[DFT-PBEsol] GeSi5 (space group P3m1) (remark: without LO-TO splitting): top optical phonon = 497 cm-1
[PET-OMat-S (machine-learned potential)] KCoO4 (space group I4_1/a, No. 88): volume = 17 Å³/atom
[HSE06@PBE] YGa2AlN4 (space group Pm, No. 6), ε_biax = +1.6% in the (001) plane: calculated smallest direct gap = 3.030 eV
[rev-vdW-DF2] WMo3S8 (space group Imm2, No. 44), uniaxial strain ∥ [001]: -3%, transverse dimensions constant: energy relative to the unstrained cell = 12.59 meV/atom, uniaxial stress, positive in tension = -7.522 GPa
[DFT-PBEsol] LuY2N3 (space group P-3m1): shear modulus (Hill average) = 136.9 GPa, Young's modulus (Hill average) = 327.1 GPa, elastic constant C11 = 358.8 GPa, elastic constant C12 = 86.41 GPa, elastic constant C13 = 89.53 GPa, elastic constant C33 = 356.8 GPa
[PET-MAD-S 1.6 (machine-learned potential)] Ti4AlSi3 (space group I4/mmm): energy of formation = -0.5 eV/atom
[GLLB-SC] SrPbAsI (space group R3m): mean electron mass = 0.37 m_e
[DFT-PBEsol] InGaN2 (space group P6_3mc, No. 186): volume = 13 Å³/atom